We ran PBE+D3 on a two-dimensional crystal of α-tin monoxide (3 monolayers) and found that its ionization potential (IP) is 4.29 eV. When SnO (P4/nmm) is measured, the ionisation energy is 4.65 eV (film, p-type, measured in air, photoelectron spectroscopy in air).